Computed values

When tetragonal ordered In0.125Ga0.75Al0.125 (P4/mmm) is calculated with DFT (r2SCAN), the reflectance at 450 nm is 92 %, the reflectance at 550 nm is 93 %, the reflectance at 633 nm is 92 % and the reflectance at 650 nm is 92 %.